Calculated properties

Crystal & Space group & Functional & L* (CIELAB colour) & Colour parameter a* & CIELAB b* & C* (CIELAB color) \\
\hline
strontium gold silicide (Sr$_{2}$Au$_{6}$Si$_{3}$) & P-62m & r2SCAN & 78 & 1 & 8 & 8 \\
YTi2Si4 & Immm & r2SCAN & 75 & 2 & 6 & 7 \\
intermetallic Fe$_{5}$Ir & Cmmm & r2SCAN & 80 & 0.00 & 5 & 5 \\
Zr4SiC2Sb & P-6m2 & r2SCAN & 75 & 0.00 & 1 & 1 \\
intermetallic Sm$_{2}$Pd$_{2}$Pb & P4/mbm & r2SCAN & 74 & 3 & -5 & 6 \\
TiPt2Cu & Pmmn & r2SCAN & 81 & -3 & 4 & 5 \\
intermetallic Mg$_{2}$Cu$_{2}$Ga$_{3}$ & C2/m & r2SCAN & 86 & 1 & 1 & 2 \\
CaHfNbIr2 & I-4m2 & r2SCAN & 70 & 2 & 1 & 2 \\
intermetallic Ti$_{3}$Co$_{2}$Pt & P4/mmm & r2SCAN & 74 & 1 & -3 & 3 \\
Ti4W2Si3C3 & C2/c & r2SCAN & 74 & 2 & 4 & 4 \\
intermetallic RhAu$_{5}$Zn$_{6}$ & Immm & r2SCAN & 83 & 6 & 5 & 8 \\
Ti3TaNi12 & P4/mmm & r2SCAN & 84 & 4 & -3 & 5 \\
La3PdAg3 & Imm2 & r2SCAN & 75 & 0.00 & 5 & 5 \\
intermetallic Au$_{4}$AlSn & C2/m & r2SCAN & 87 & 0.00 & 2 & 2 \\
intermetallic Sc$_{2}$MnIn & P4/mmm & r2SCAN & 73 & -3 & 3 & 4 \\
intermetallic TbMgNi & Cmcm & r2SCAN & 83 & 1 & 2 & 3 \\
calcium nickel platinum phosphide (Ca$_{2}$Ni$_{3}$PtP$_{4}$) & P-4m2 & r2SCAN & 77 & 1 & 17 & 17 \\
intermetallic YGaAl$_{4}$ & Immm & r2SCAN & 87 & 1 & -3 & 3 \\
intermetallic Mg$_{6}$Pd$_{2}$Zn & P-3m1 & r2SCAN & 89 & -2 & 2 & 2 \\
intermetallic Ca$_{5}$Zn$_{2}$Bi$_{5}$ & C2/m & r2SCAN+rVV10 & 75 & 0.00 & -2 & 2 \\
RbTh2Se6 & Immm & r2SCAN+rVV10 & 61 & 4 & 10 & 10 \\
Cu$_{3}$GeSe$_{2}$S$_{2}$ & Fmm2 & r2SCAN & 55 & 2 & 3 & 3 \\
copper palladium telluride (CuPd$_{5}$Te$_{8}$) & F-43m & r2SCAN+rVV10 & 82 & -7 & -1 & 7 \\
calcium scandium telluride (CaScTe$_{2}$) & R-3m & r2SCAN+rVV10 & 50 & -1 & -10 & 10 \\